Calculated properties

dissociation of SiClOC(CH3)(CHC(CH3)(O))* into SiOC(CH3)(CHC(CH3)(O))* and Cl* on Si-terminated RhSi(011) (MnP structure, b < a < c setting) by r²SCAN+rVV10//rev-vdW-DF2 (remark: the same calculation in rev-vdW-DF2 missed its lab check) -> activation barrier from the adsorbed reactant 0.54 eV
a-InGaZnO4 (cooling rate 270 K/ps), In atom (bonded to 6 O; 3.76 Å from the defect) (the lower in coupling of 2 such) at an O vacancy holding one H (charge +1; as H on metal; the missing O was bonded to 1 In and 3 Zn; nearest metals Zn at 1.9 Å, Zn at 2.3 Å, In at 2.6 Å, Zn at 2.9 Å and Ga at 3.2 Å) by DFT (r2SCAN) (remark: such values missed their lab check, which had only other elements; a learned potential made the glass; includes a lasting rearrangement of the glass; the sign means little, as η is near 1) -> quadrupole coupling C_Q of ¹¹⁵In -202 MHz, field-gradient asymmetry η 0.99
4H-silicon carbide, Sb replacing Si (Sb_Si), Wyckoff site 2b, CN = 4 (C), d_avg = 1.89 Å, elemental reservoirs by hybrid DFT (HSE06) (remark: not checked against measurements) -> formation energy with Fermi level in mid gap 3.59 eV, most stable charge with Fermi level in mid gap 1 e, formation energy with Fermi level at valence band top (charge +1) 2.02 eV
(-111)-oriented monoclinic HfO2 after surface hydroxylation (2.3 × 10¹⁴ terminal and 2.3 × 10¹⁴ bridging OH groups/cm²), surface O atom (bonded to Hf, and to Hf of the adsorbate; level with the adsorbate-free surface's top heavy atom) beside the adsorbed product of the step O-H* + O-Hf(OMe)3* → (O)2Hf(OMe)2* + MeOH (earlier: Hf(OMe)4 monomer binds at O-H and loses OMe as MeOH), adsorption density 0.76 nm⁻² by PBEsol ΔSCF on r²SCAN+rVV10 geometries (remark: its lab check passed, but had no case like this; the product may have lower forms) -> core-level O 1s binding energy (from the vacuum level of the adsorbate-free surface, calibrated to one measured line) 534.69 eV, core-level O 1s binding-energy shift (relative to the substrate's own line) -0.66 eV
adsorbed CHC(C)O on Ir(211) by RPBE//rev-vdW-DF2 (remark: the same calculation in rev-vdW-DF2 missed its lab check) -> formation energy (against CH4(g), H2O(g) and H2(g)) 4.25 eV
isolated C⁰–Ca⁰ atom pair, spin treatment: unrestricted, state: lowest found by scalar-relativistic r²SCAN -> expectation value of S² (0.1 Å apart) 2.00, expectation value of S² (0.125 Å apart) 2.00, expectation value of S² (0.15 Å apart) 0.73, expectation value of S² (0.2 Å apart) 0.56, expectation value of S² (0.25 Å apart) 0.53, expectation value of S² (0.3 Å apart) 0.47
La,Sc-codoped polar orthorhombic (Pca2_1) Hf0.5Zr0.5O2 with La on 3.12% and Sc on 3.12% of the cation sites and compensating vacancies on 1.56% of the O sites, zero pressure, one Hf15Zr15LaScO63 SQS by DFT (r2SCAN) (remark: not checked against measurements) -> calculated band gap (counting any defect levels) 3.90 eV
Pca2₁ Hf0.5Zr0.5O2 with 3.12% Ca on cation sites, compensated by vacancies on 1.56% of O sites, epitaxially strained to the (001) plane of the polar phase at 0% biaxial strain, in its own lowest-energy orientation, single Zr16Hf15CaO63 SQS by r²SCAN+rVV10 -> mean Bader charge of Ca 1.58 e, mean Bader charge of Hf 2.73 e, mean Bader charge of Zr 2.69 e, mean Bader charge of O -1.36 e
gaseous Zn(OSiMe3)2, name: bis(trimethylsiloxo)zinc by ωB97M-V//ωB97X-D3(BJ) -> C 2p share of the orbital emptied by vertical ionization 43 %, O 2p share of the orbital emptied by vertical ionization 42 %, root-mean-square radius of the orbital emptied by vertical ionization 2.2 Å
outward diffusion of O at the Al-terminated γ-TiAl(110) surface, indices of the four-atom cell, the most weakly bound atom of an adsorbed layer of 4.4 O atoms/nm² (3 per cell), with the others left on the surface, from its most stable site up to 2.15 Å deep to that on the surface by r²SCAN+rVV10 + harmonic transition-state theory on rescaled rev-vdW-DF2 geometries and vibrations (remark: not checked against measurements; the slab may have a lower magnetic state; the shallow and deep sites lie at nearly one depth) -> log10 of the rate constant in s⁻¹ (200 °C) 3.1, log10 of the rate constant in s⁻¹ (300 °C) 4.8, log10 of the rate constant in s⁻¹ (400 °C) 6.1
vapor-phase oxidative addition (OA) step Ni(PF3)3 + NH3 → NiH(NH2)(PF3)3 by transition-state theory with Eckart tunneling on PW6B95-D3(BJ)//ωB97X-D3(BJ) (remark: the same calculation in ωB97M-V missed its lab check on rates; needs a change of spin, so may be far slower; may be far slower at low pressure; a path in another spin may be far faster) -> log10 of the rate constant in cm³ molecule⁻¹ s⁻¹ (100 °C, triplet path, high-pressure limit) -48.7, log10 of the rate constant in cm³ molecule⁻¹ s⁻¹ (200 °C, triplet path, high-pressure limit) -41.1, log10 of the rate constant in cm³ molecule⁻¹ s⁻¹ (300 °C, triplet path, high-pressure limit) -36.1, log10 of the rate constant in cm³ molecule⁻¹ s⁻¹ (400 °C, triplet path, high-pressure limit) -32.5
aqueous-phase Si-Si bond-breaking reaction of HF2⁻ with SiH2-SiH2 in cyclic SiH2(SiH2)4 (a model compound for amorphous Si), 3 extra explicit H2O, [etchant] = 1 M, associative pathway by LC-ωPBE-D3(BJ)/SMD//B3LYP-D4 (remark: this method missed its lab check; the change with temperature is unreliable; rough, as its top isn't a saddle) -> log10 of the Eyring rate per bond in s⁻¹ (80 °C, 1 mol/L of etchant) -4.1